Ba<sub>3</sub>Sr<sub>3</sub>SnGeO<sub>2</sub> (R-3m); MACE-MPA-0 (machine-learned potential) (remark: doubtful: the cell and its end members may not have kept one structure); energy of mixing from Ba3Sr3Sn2O2 and Ba3Sr3Ge2O2 in the R-3m structure: 2.292 meV/atom